Calculated properties

crystal & space group & theory & result \\
\hline
Zr2Al & I4/mmm & r2SCAN meta-GGA & formation energy -0.29 eV per atom \\
RhNi6O8 & Fm-3m & r²SCAN+U & magnetic moment 0.07 μB per atom \\
BeTlF3 & Pnma & r²SCAN+rVV10 & formation energy -2.92 eV per atom \\
MnCo2Se4 & Fd-3m & r2SCAN meta-GGA & calculated least direct gap 0.85 eV \\
LiMn3O6 & Immm & r2SCAN meta-GGA & calculated band gap 1.13 eV \\
Hg2NaO2I & P6_222 & PBEsol, quasi-harmonic to first order & mean linear thermal expansion at 300 K by PBEsol 22.0 10⁻⁶/K; mean Grüneisen parameter at 300 K by PBEsol 1.24 \\
BeCaSi & P6_3/mmc & r²SCAN+rVV10 & bulk modulus 67 GPa \\
Ni2YCeP2 & P-3m1 & r2SCAN meta-GGA & volume 17.3 Å³ per atom \\
TaSnS3 & Pma2 & r2SCAN meta-GGA & largest atomic moment 0.12 μB; magnetisation 0.01 T; size of the spin polarisation at Fermi level 16 %; lead of parallel spins over the best other order 3 meV per magnetic atom \\
CsMnCu3As2 & P-3m1 & r²SCAN+rVV10 & density 6.35 g/cm³; energy above competing phases 60 meV/atom; cohesive energy 3.52 eV/atom; states at Fermi level 0.31 per eV per atom \\
NaCl-type MgSe & - & DD-RSH-CAM with spin-orbit coupling & calculated excess of the least direct gap over the band gap by DD-RSH-CAM 1.00 eV \\
ScLuO3 & R3c & DFT (PBE) & volume 12.8 Å³ per atom \\